Computed values

A neutral thallium-on-tellurium antisite defect (Tl<sub>Te</sub>) (site 2 of 4) in orthorhombic SnTl<sub>2</sub>Te<sub>5</sub> (Fmmm) (32-atom simulation cell, with respect to the elemental phases) was studied in DFT (PBEsol) (remark: doubtful), where its formation energy equals 0.1 eV. A neutral platinum-on-hafnium antisite defect (Pt<sub>Hf</sub>) (next to 6 S) in trigonal PtHf<sub>2</sub>S<sub>4</sub>Se<sub>2</sub> (P3m1) (36-atom simulation cell, with respect to the elemental phases) was studied in rVV10, where its formation energy equals 4.6 eV. tetragonal AuPt<sub>3</sub>Zr<sub>2</sub>Hf<sub>2</sub> (I4mm) was studied in DFT (PBEsol), where its bulk modulus B<sub>0</sub> equals 152 GPa. Within hybrid DFT (HSE06), gallium incorporated on the zinc sublattice (Ga<sub>Zn</sub>) in tetragonal Zn<sub>2</sub>Ag<sub>5</sub>Ca<sub>2</sub> (P4/mmm) (1 out of 8) is found to have a D(E) averaged from about 0.4 eV below to about 0.4 eV above E<sub>F</sub> of 0.329 states/eV per atom. NbW3 (Fm-3m) was studied in DFT (PBEsol), where its lowest optical phonon frequency at Γ (imaginary shown as negative) equals 171.9 cm⁻¹. Within DFT (PBEsol), KNaLiNiO2 (I-4m2) is found to have a degree of spin polarisation around E<sub>F</sub> of -97.21 %, a maximum site-projected spin moment of 0.730 μB and a ΔE<sub>mix</sub> vs. I4/mmm KNa<sub>2</sub>NiO<sub>2</sub> and I4/mmm KLi<sub>2</sub>NiO<sub>2</sub> of 35.06 meV per atom. Within DFT (PBEsol), AuClTe₂(010) (Cm) (slab thickness = 4.0 Å) is found to have a γ<sub>surf</sub> of 0.3 J m⁻². Within rMS-RPBEl, the (010) surface of Ti2GaSi3 (Amm2) (5.3 Å film) (remark: doubtful: it includes the strain energy of another functional's geometry) is found to have a γ<sub>surf</sub> of 2.1 J m⁻². Within hybrid DFT (HSE06), the (100) surface of Pd4Au2Cu5 (C2/m) (12.8 Å film) (remark: doubtful: it includes the strain energy of another functional's geometry) is found to have a γ<sub>surf</sub> of 1.5 J m⁻². Within DFT (PBEsol), a neutral missing gold atom (v<sub>Au</sub>) in tetragonal Sn<sub>3</sub>AuSb<sub>2</sub> (I4/mmm) (30-atom simulation cell) is found to have a D(E) averaged from about 0.4 eV below to about 0.4 eV above E<sub>F</sub> of 0.506 states/eV per atom. Within DFT (PBEsol), a thin (11-20)-oriented layer of ordered Mg<sub>0.25</sub>Zn<sub>0.75</sub>Te (ca. 11 Å thick, outermost tellurium exchanged for sulfur) is found to have a conduction band minimum below the vacuum level of 3.4 eV. A neutral missing arsenic atom (v<sub>As</sub>) (next to 2 Ga and 2 In) in monoclinic Al<sub>2</sub>GaIn<sub>3</sub>As<sub>6</sub> (Cm) (36-atom simulation cell, with respect to the elemental phases) was studied in r2SCAN+rVV10 (remark: doubtful: it includes the strain energy of another functional's geometry), where its formation energy equals 3.2 eV.